Calculations on Sn3AlZn4SrBa (I2_12_12_1) with LDA (remark: doubtful) yield a density of states within about 0.4 eV of the Fermi level of 0.253 states/eV per atom.

Calculations on the neutral V(La) defect (next to 3 Pt and 4 Zn) in ZnPt3La4 (Pmm2) (calculated in a cell of 32 atoms) with SOGGA yield a density of states within about 0.4 eV of the Fermi level of 0.801 states/eV per atom.

Calculations on the neutral Hf(i) defect in MoHf5Si4 (P4/m) (calculated in a cell of 30 atoms) with PBEsol yield a density of states within about 0.4 eV of the Fermi level of 0.509 states/eV per atom.

With rev-vdW-DF2, we obtain for the Ir(Nb) defect (7-fold site) in Nb5Te4 (I4/m) (substitution level 1/15) a density of states within about 0.4 eV of the Fermi level of 0.658 states/eV per atom.